With ωB97M-V/SMD//B3LYP-D4, we obtain for the aqueous reaction CH3C(O)OOH + H16GeOSi9 (SMILES O[Si]12[SiH2][SiH]3[SiH2][SiH]([SiH2][SiH]([SiH2]3)[GeH2]1)[SiH2]2) → CH3COOH + H16GeO2Si9 (SMILES O[Si]12[O][GeH2][SiH]3[SiH2][SiH]([SiH2][SiH]([SiH2]3)[SiH2]1)[SiH2]2) (non-ionized species at 1 mol·L⁻¹ in pure water, solvent not modeled explicitly) (remark: checked against only a few measurements) a Gibbs energy of reaction at 25 °C of -429.4 kJ/mol and an electronic energy of reaction of -436.4 kJ/mol. With ωB97M-V/C-PCM//B3LYP-D4, we obtain for the reaction CH3C(O)OOH + SiF2(OH)(CH3) → CH3COOH + SiF2(OH)(OCH3) in aqueous solution (non-ionized species at 1 mol·L⁻¹ in pure water, solvent not modeled explicitly) (remark: checked against only a few measurements) a Gibbs energy of reaction at 25 °C of -319.0 kJ/mol.